Simulation summary

Ba2TiTaO6 (P4/mmm), +1% biaxial strain in the (001) plane | DFT-PBE | strain normal to the (001) plane -0.662 %
Mn3CuZn4 (Im-3m), -3% biaxial strain in the (111) plane | revPBE | calculated band gap 0.00 eV